At the hybrid DFT (HSE06) level, the Ti–Li complex (Ti_Hf–Li_i) in monoclinic hafnium(IV) oxide (net magnetization 1 μB (q = 0), 2 μB (q = -1)) (remark: such barriers missed their lab check, and real ones can be far lower) shows a ΔEb for electron capture, q = 0 (classical, from potential energy curves along the configuration coordinate) of 0.00 eV and a non-radiative electron-capture barrier by Marcus theory, starting from charge state 0 of 0.00 eV.
At the hybrid DFT (HSE06) level, vanadium substituting for Si paired with a H interstitial defect in 4H-carborundum in P6_3mc (hexagonal Si site, spin moment 2 μB in charge state 0 and 1 μB in charge state -1, metastable in charge state 0) (remark: a lower electronic state was found; one vibration describes it poorly; such barriers missed their lab check, and real ones can be far lower) shows a ΔEb for electron capture, q = 0 (classical, from potential energy curves along the configuration coordinate) of 0.12 eV and a non-radiative electron-capture barrier by Marcus theory, starting from charge state 0 of 0.03 eV.
At the HISS level, P substituting for O in β-gallium sesquioxide in C2/m (3-fold Ga-coordinated O site, mean distance 1.91 Å, total magnetic moment 1 μB for q = 0 and 0 μB for q = -1) (remark: one charge is never the lowest (negative U); the host also self-traps holes; from an extrapolated curve; such barriers missed their lab check, and real ones can be far lower) shows a classical barrier to hole trapping by the defect in charge state -1, from configuration-coordinate curves of 1.51 eV.